DFT results

Within r2SCAN, trigonal C3ClSTa4 (P3m1, #156) is found to have a heat of formation of -0.89 eV per atom.
Within r2SCAN+U, melanotekite (Fe2O9Pb2Si2) is found to have a largest site-resolved magnetic moment of 3.99 μ_B, a net magnetization of 0.00 T and an E(lowest non-FM order) − E(FM) of -20 meV per magnetic atom.
Within a learned potential, on a structure that the potential relaxed and DFT didn't, orthorhombic BiGaKNbO6 (Pma2, #28) is found to have an equilibrium volume V_0 from ML force field relaxation only (no DFT relaxation) of 12.52 A^3/atom, a formation energy from a machine-learning potential on its own relaxed structure without DFT relaxation of -2.204 eV per atom and a MLIP energy above competing phases (MLIP-relaxed structure, no DFT relaxation) of 52 meV atom⁻¹.
Within PBEsol, the A15 SbTa3(110) surface is found to have a specific surface energy of 2.21 J/m^2.
Within r2SCAN, tetragonal Be2LaN2 (P4/mbm, #127) (spin-orbit: if heavy) is found to have an electrical resistivity of a square nanowire 8 nm wide at 300 K (r2SCAN, with any SOC correction) of 63.6 μΩ·cm.
Within r2SCAN, Ti3Ge (I-4) (remark: the magnetic order is undecided) is found to have a largest site-resolved magnetic moment of 0.39 μ_B, a net magnetization of 0.00 T, an absolute value of the spin polarization at E_F of 0.00 % and an E(lowest non-FM order) − E(FM) of -3 meV per magnetic atom.
triclinic Ca2I2O4SiSn (P-1, #2) was studied in r2SCAN+rVV10, where its volume equals 21.5 A^3/atom.
The (20-23) surface of 4H-Ge (P63/mmc) was studied in r2SCAN, where its specific surface energy equals 1.10 J/m^2. In experiments on Ge (Fd-3m), the surface energy is 1.06 J/m² ({111} implied).